tetragonal Sn₃PbSe₃S [P4/mmm, No. 123] by vdW-DF2 → bulk modulus 39 GPa
rutile SnO2 [P42/mnm], (001) surface, 8.0 Å film by PW91 → electron affinity 5.88 eV; vs experimental value: SnO2 (P42/mnm): electron affinity 4.8 eV